Computed values

[r2SCAN] Rb2LaPd5As2 [#139]: E_f = -0.67 eV per atom
[band alignment (HSE06, as a correction to r²SCAN+rVV10)] RbTlPdI4(010) surface [#47], against: TiO2 (remark: about 0.5 eV less on a face of like energy): HSE06 conduction band offset at the most stable surface relative to rutile TiO2 = 0.93 eV
[HSE06] AgMg2ZnGaTe5 [C2221]: computed min. direct gap = 2.14 eV, bandgap calculated with spin–orbit coupling (SOC) = 1.89 eV
[r²SCAN+rVV10] CsY2Te3 [P-3m1]: computed energy band gap = 0.00 eV